DFT results

According to PBEsol (partly with r2SCAN force constants) + T-matrix and Boltzmann transport, interstitial Co (Co_i) in zincblende boron phosphide (space group F-43m) (charge +1, 2 unpaired electrons, no free-carrier scattering, 1e20 defects/cm³) (remark: the same calculation in r2SCAN missed its lab check on dopants that give free carriers; leaves out scattering by the defect's spin or reorientation; from a small supercell, whose images affect the defect strongly) has a phonon thermal conductivity at 300 K including only the defect's force-constant perturbation and not its mass of 338 W/m·K.